{"compound": "clean TiN(100)", "system": "reaction [C4H4N]* + Ru(tmm)(CO)3 → [C4H4N]Ru(tmm)(CO)2* + CO (Ru(tmm)(CO)3 = tricarbonyl(trimethylenemethane)ruthenium) at a full inhibitor layer of pyrrole (bound by pyrrole → C4H4N* + ½ H2; 3.9 per nm²), less one molecule per cell,, lateral cell area: 1.78 nm²", "method": "rev-vdW-DF2//r2SCAN+rVV10", "remark": "not checked against measurements", "final-state energy with products adsorbed, relative to reactants at infinite separation [eV]": 0.66, "reaction energy including product desorption, relative to the separated reactants [eV]": 0.24}
{"compound": "wurtzite GaN with Gd on 8.33% of the cation sites", "system": "(0001) film at +3% biaxial strain, one quasi-random Ga44Gd4N48 cell", "method": "LDA", "remark": "the same calculation in r2SCAN+rVV10 missed its lab check", "in-plane optical dielectric constant (perpendicular to c)": 6.25, "out-of-plane optical dielectric constant (parallel to c)": 6.22}